DFT results

[LDA] 2H-VTe2 in P63/mmc: DOS within ~0.2 eV of EF = 0.808 states/eV per atom, spin polarisation near the Fermi level = -17.66 %, maximum spin magnetic moment on a single atom = 0.518 μ_B
[r²SCAN] A15 IrV3, uniaxially strained by -3% along [001]: DOS within ~0.2 eV of EF = 0.542 states/eV per atom, strain-induced change in total energy = 17.13 meV/atom, uniaxial stress (tension positive) = -13.63 GPa
[PBEsol] AlGaSc in P4/nmm: DOS within ~0.2 eV of EF = 0.650 states/eV per atom, GH = 51.72 GPa, Young's modulus (Voigt–Reuss–Hill average) = 129.8 GPa, elastic modulus C11 = 144.7 GPa, elastic modulus C12 = 72.90 GPa, elastic modulus C13 = 42.63 GPa
[r2SCAN+rVV10] Co2MoNb2Ta in Fmm2: DOS within ~0.2 eV of EF = 0.871 states/eV per atom
[HSE06] IrNiW2 in Pmmm: DOS within ~0.2 eV of EF = 0.426 states/eV per atom, mean magnitude of the group velocity on the Fermi surface = 5.647 10⁵ m/s
[HSE03] InOSr3 in Pm-3m, (001)-plane biaxial strain: +1%: DOS within ~0.2 eV of EF = 0.732 states/eV per atom, strain-induced change in total energy = 0.528 meV/atom, mean biaxial stress (tension positive) = 0.304 GPa
[HSE06] IrRu2 in I4/mmm, in the IrPt2 lattice: DOS within ~0.2 eV of EF = 0.813 states/eV per atom, mean magnitude of the group velocity on the Fermi surface = 6.539 10⁵ m/s
[HSE06] Rh5Ta3 in Cmmm, (001)-plane biaxial strain: +1.6%: DOS within ~0.2 eV of EF = 0.452 states/eV per atom, strain-induced change in total energy = 6.278 meV/atom, mean biaxial stress (tension positive) = 4.260 GPa
[HISS] AlCo2Si in Fm-3m, (110)-plane biaxial strain: +0.8%: DOS within ~0.2 eV of EF = 0.187 states/eV per atom, spin polarisation near the Fermi level = 18.09 %, maximum spin magnetic moment on a single atom = 0.983 μ_B, strain-induced change in total energy = 1.846 meV/atom, mean biaxial stress (tension positive) = 3.431 GPa
[AM05] Mo2W in P-1: DOS within ~0.2 eV of EF = 0.572 states/eV per atom
[HSE06] ReB2-type ruthenium diboride, under uniaxial strain of +2% in the [0001] direction, other dimensions fixed (remark: doubtful): DOS within ~0.2 eV of EF = 0.223 states/eV per atom
[LDA (VWN)] AsCZr2 in P6_3/mmc, in the Ti2CAs lattice: DOS within ~0.2 eV of EF = 0.514 states/eV per atom
[r²SCAN] As2CdPb in P-4m2: DOS within ~0.2 eV of EF = 0.121 states/eV per atom
[rSCAN] GaLaPd2 in R-3m, in the LaPd2Sn lattice: DOS within ~0.2 eV of EF = 0.549 states/eV per atom, mean magnitude of the group velocity on the Fermi surface = 5.641 10⁵ m/s
[r2SCAN+D3(BJ)-ATM] Au2HfMgSi2 in P-6m2: DOS within ~0.2 eV of EF = 0.207 states/eV per atom
[HSE06] CNNbTi in P-3m1: DOS within ~0.2 eV of EF = 0.200 states/eV per atom